According to r2SCAN, interstitial H in amorphous In-W-Zn-O with an In:W:Zn atomic ratio of 3:1:2 (averaged over O sites with O–In coordination number 3) (remark: a learned potential made the glass; not checked against measurements) has an energy relative to the mean O site, charge state +1 of -0.32 eV.